Calculated properties

1. Sc2Al3BN6 (R3): SCAN+rVV10 hole effective mass m_h* harmonically averaged over directions 3.134 m_e
2. Pb2Mg2SSe3 (P4mm), under an applied pressure of 1.5 GPa: PBEsol hole effective mass m_h* harmonically averaged over directions 0.355 m_e
3. BiAs5Se6Te3 (P3m1): r2SCAN+D3(BJ) hole effective mass m_h* harmonically averaged over directions 0.337 m_e
4. KBaHgSb (P-43m): r2SCAN hole effective mass m_h* harmonically averaged over directions 0.286 m_e, shear modulus (VRH average) 14.57 GPa, VRH-averaged elastic modulus E 35.51 GPa, single-crystal elastic constant C11 38.27 GPa, single-crystal elastic constant C12 12.43 GPa
5. Cd3Mg3S2Se4 (P3m1): mBJ hole effective mass m_h* harmonically averaged over directions 0.660 m_e
6. RbMgAs (P4/nmm): PBEsol+D3(BJ) hole effective mass m_h* harmonically averaged over directions 0.574 m_e, shear modulus (VRH average) 17.88 GPa, VRH-averaged elastic modulus E 45.50 GPa, single-crystal elastic constant C11 75.12 GPa, single-crystal elastic constant C12 11.27 GPa
7. lead metastannate (Pm-3m), in the PbTiO3 lattice: PBEsol hole effective mass m_h* harmonically averaged over directions 0.592 m_e
8. tetragonal CaTiO3 (I4/mcm), +1.5% uniaxial strain along [110]: r2SCAN+D3(BJ) (remark: doubtful) hole effective mass m_h* harmonically averaged over directions 1.974 m_e
9. BeMg3S2Se2 (R3m): rSCAN hole effective mass m_h* harmonically averaged over directions 0.640 m_e
10. indium monoselenide, 2D slab, uniaxial strain of +1.6% parallel to the shortest primitive vector, no Poisson relaxation: PBEsol (remark: doubtful) hole effective mass m_h* harmonically averaged over directions 4.378 m_e
11. Mg6SnO8 (Fm-3m): r2SCAN (remark: doubtful) hole effective mass m_h* harmonically averaged over directions 1.582 m_e
12. Pb4Hg3S6Se (R3m): r2SCAN hole effective mass m_h* harmonically averaged over directions 0.288 m_e
13. Lu3AlO6 (Cmc2_1), under biaxial strain of +1.2% in the (100) plane: r2SCAN (remark: doubtful) hole effective mass m_h* harmonically averaged over directions 1.963 m_e
14. CsGeF3 (R3c): r2SCAN hole effective mass m_h* harmonically averaged over directions 1.295 m_e
15. Ag3PSe4 (Pmn21), -0.8% biaxial strain in the (100) plane: PBEsol hole effective mass m_h* harmonically averaged over directions 0.746 m_e, strain energy 0.788 meV/atom, average in-plane stress (tensile positive) -0.654 GPa
16. magnesium cyanamide (R-3m): PBEsol hole effective mass m_h* harmonically averaged over directions 1.176 m_e
17. Y2SO6 (I-42m): AM05 hole effective mass m_h* harmonically averaged over directions 2.411 m_e
18. Mg3CdPbSeTe4 (Cm): GAM (remark: doubtful) hole effective mass m_h* harmonically averaged over directions 1.673 m_e
19. palmierite-type strontium orthovanadate, under biaxial strain of +3% in the (0001) plane: r2SCAN (remark: doubtful) hole effective mass m_h* harmonically averaged over directions 2.297 m_e
20. C12H4F4Cl2O2 (P-1): rVV10 hole effective mass m_h* harmonically averaged over directions 2.248 m_e
21. Al8AsP3Sb4 (C2): SOGGA11 hole effective mass m_h* harmonically averaged over directions 0.297 m_e
22. CsKI2O6 (Pm): PBEsol hole effective mass m_h* harmonically averaged over directions 0.625 m_e
23. C6N6O3 (P21), +1.5% biaxial strain in the (001) plane: PBEsol+D3 (remark: doubtful) hole effective mass m_h* harmonically averaged over directions 5.359 m_e
24. CF5NS2 (P-1): r2SCAN+D3(BJ) (remark: doubtful: two programs disagree under rev-vdW-DF2) hole effective mass m_h* harmonically averaged over directions 5.006 m_e